SiO<sub>2</sub>(101) (α-cristobalite, single SiOH: 4.9 nm⁻²), C atom (in CH4InO; bonded to 3 H and In) of the adsorbed product of the step O-InMe2* + H2O → O-InMe(OH)* + CH4 (earlier: InMe3 binds at O-H and loses Me as CH4), surface concentration Γ = 0.61 nm⁻² by PBEsol ΔSCF on r²SCAN+rVV10 geometries (remark: not checked against measurements; the product may have lower forms) → C 1s XPS chemical shift vs. gas-phase In(CH3)3 (C bonded to 3 H and In) 0.78 eV
bare Mo(110) surface, HfCl4 adsorbed on a full inhibitor layer of acetic acid (bound by AcOH → C2H3O* + O* + ½ H2; 3.9 per nm²), slab cell with a surface area of 1.54 nm² by rev-vdW-DF2//r²SCAN+rVV10 (remark: not checked against measurements) → E<sub>ads</sub> of the molecule (negative = bound) -1.43 eV
complex formation step NH<sub>3</sub> + [Ru(NH<sub>3</sub>)<sub>4</sub>(H<sub>2</sub>O)<sub>2</sub>]³⁺ ⇌ [Ru(NH<sub>3</sub>)<sub>5</sub>(H<sub>2</sub>O)]³⁺ + H<sub>2</sub>O in aqueous medium by PBE0-D3(BJ)/SMD//B3LYP-D4 with 12 explicit outer waters (remark: the same calculation in ωB97M-V/SMD missed its lab check; the method's mean absolute error on like measurements is 2.2 log units) → log₁₀ K<sub>bind</sub> (25 °C) 4.2
a-Al<sub>2</sub>O<sub>3</sub> (7.2 OH/nm²), I atom (in a molecule with no bond to the surface; accepting 2 H bonds from O) of intact adsorbed SiH2I2, surface concentration Γ = 0.90 nm⁻² by HSE06 ΔSCF on r²SCAN+rVV10 geometries (remark: its lab check passed, but had no case like this; one small patch, and a learned potential made the glass; the surface is metastable, as it has a lower form; partly dissociated, with a bond stretched by over 18%; a bond of the surface opens) → BE(I 3d5/2) relative to E<sub>vac</sub> of the surface prior to adsorption (single-line experimental calibration) 623.66 eV